Computed values

1. LaNiSb (P6̄m2, hexagonal): DFT-r2SCAN occupation n_5s per Sb atom 1.5, Sb 5s-band center vs. EF (occupied states) -9.71 eV, occupation n_5p per Sb atom 3.7, Sb 5p-band center vs. EF (occupied states) -3.02 eV
2. BaIn₃Sn (Imm2, orthorhombic): DFT-r2SCAN interband imaginary permittivity ε″ at 3 eV 14, interband imaginary permittivity ε″ at 5 eV 4.4
3. CuNb₄Se₈ (C2/m, monoclinic): r2SCAN+rVV10 mean atoms-in-molecules (AIM) basin volume for Cu 11.5 Å³, mean atoms-in-molecules (AIM) basin volume for Nb 14.1 Å³, mean atoms-in-molecules (AIM) basin volume for Se 24.8 Å³
4. C₂H₆CsNO₄S₂ (P2₁/c, monoclinic): r2SCAN+rVV10 me* at 2° from a 0.55 mₑ, electron m* (∥ b) 0.56 mₑ, electron effective mass at 2° from c* 0.60 mₑ
5. Cs2ThCl8 (C2/m): r2SCAN+rVV10 energy separation between the two highest valence bands 0.12 eV
6. AgC₂K₂O₆ (C2/m, monoclinic): r2SCAN shifted to the HSE06 gap index of refraction along b at a wavelength of 589 nm 1.89, n(589 nm) at 4° from the a axis 1.64, refractive index at 589 nm nearly normal to the ab plane 1.88
7. Al₂Pt₂Sr₃ (Pbcm, orthorhombic): DFT-r2SCAN mean Bader charge on strontium atoms 1.29 e, mean Bader charge on platinum atoms -2.52 e, mean Bader charge on aluminum atoms 0.58 e
8. BaBi₂Sr₂ (P3̄m1, trigonal): r2SCAN+rVV10 V/N 43.8 Å³ per atom